According to r2SCAN+rVV10, the reaction CH3* + H* → CH4(g) (recombinative desorption) at facing atoms of two dimer rows (Ge-CH3 and Ge-H) on Si(001)-(2×1) with all other surface sites capped by H (2.36 nm² cell) (remark: this method missed its lab check on barriers; a state with two lone dangling bonds may have a lower, spin-polarized form) has an activation barrier relative to the start of the reaction pathway of 2.27 eV and an Ea,rev (from adsorbed products) of 1.01 eV.
According to HSE06-D3(BJ)//r2SCAN+rVV10 with a ωB97M-V cluster correction, the etch step (*N)3Si(NH2) + HF(g) → (*N)3SiF + NH3(g) (HF replacing NH2) on amorphous Si3N4 substrate covered with NH2 at 4.3 per nm² and NH at 4.3 per nm² (at the Si that starts bonded to N at 1.72, N at 1.75, N at 1.77 and N at 1.77 Å, whose 1.72 Å bond breaks, 1.16 nm² cell) (remark: r2SCAN+rVV10 missed its lab check on barriers; its edge-sharing tetrahedra may be unusually reactive; one patch of a glass that a learned potential made; one site of one small amorphous model; the surface is metastable, as it has a lower form) has an activation barrier relative to the adsorbed reactants of 1.02 eV, a TS energy relative to isolated reactants of 0.14 eV and an Ea,rev (from adsorbed products) of 1.52 eV.
At the ωB97M-V//r2SCAN+rVV10 level, the reaction SiHCl3(g) + H* → SiHCl2* + HCl(g) (exchange with a surface group; the two bonds swap partners) at a surface Si atom that is rebonded to a step on H-terminated Si(001)-(2×1) with rebonded SB steps (4.73 nm² cell) (remark: not checked against measurements) shows an activation barrier relative to the adsorbed state of 2.12 eV, an ETS relative to separated reactants of 1.67 eV, an Ea,rev (from adsorbed products) of 1.43 eV and an energetic span of the reaction path, desorption included (largest rise from any state to a later one) of 2.12 eV.
According to rev-vdW-DF2//r2SCAN+rVV10, the etch step (*O)Si(CH3)3 + HF(g) + NH3(g) → (*O)SiF(CH3)2 + CH4(g) + NH3(g) (HF replacing CH3, with NH3 as the proton's relay) on (101) surface of α-cristobalite SiO2 bearing 2.4 trimethylsiloxy and 2.4 OH groups per nm² (1.63 nm² cell) (remark: r2SCAN+rVV10 missed its lab check on barriers; a higher saddle may lie on the way) has an activation barrier relative to the adsorbed state of 2.19 eV, a transition state energy with respect to the separated reactants of 0.71 eV and a reverse activation barrier relative to the adsorbed products of 3.10 eV.
At the r2SCAN+rVV10 level, the reaction O-H* + Hf(MeCp)2Me(OMe) → O-Hf(MeCp)2(OMe)* + CH4 (first ligand exchange) on monoclinic HfO2(-111) ALD starting surface with 2.3 terminal hydroxyls and 2.3 bridging hydroxyls (OH) per nm² (1.31 nm² cell) (remark: this method missed its lab check on barriers; a higher saddle may lie on the way; other bonds change too) shows an activation barrier relative to the adsorbed state of 0.70 eV, an ETS relative to separated reactants of -0.89 eV, an Ea,rev (from adsorbed products) of 2.20 eV and an energetic span of the reaction path, desorption included (largest rise from any state to a later one) of 0.70 eV.
At the r2SCAN+rVV10 level, the reaction O-H* + MoCl5 → O-MoCl4* + HCl on amorphous Ta2O5 with 4.7 OH per nm² (1.27 nm² cell) (remark: this method missed its lab check on barriers; a higher saddle may lie on the way; includes a surface proton's move; one patch of a glass that a learned potential made; other bonds change too; the slab has a lower form) shows an activation energy from the adsorbed state of 0.40 eV.
According to HSE06-D3(BJ)//r2SCAN+rVV10, the reaction H* + H* → H2(g) (recombinative desorption) at two neighbouring top atoms (Ga-H and Ga-H) on H-covered Al0.25Ga0.75N(0001) surface (H on three top atoms in four, 1.04 nm² cell) (remark: r2SCAN+rVV10 missed its lab check on barriers; one random arrangement of the alloy) has an activation energy barrier (Ea) of 2.65 eV and an Ea,rev (from adsorbed products) of 0.37 eV.
At the r2SCAN+rVV10 level, the reaction OH* + aniline → NHPh* + H2O on OH/4H-SiC(0001) (one OH on every first-layer Si) (0.98 nm² cell) (remark: this method missed its lab check on barriers; a higher saddle may lie on the way; an unconfirmed saddle; on the hexagonally stacked one of this polytype's two terraces) shows an activation energy from the adsorbed state of 3.31 eV and an ETS relative to the separated reactants of 2.68 eV.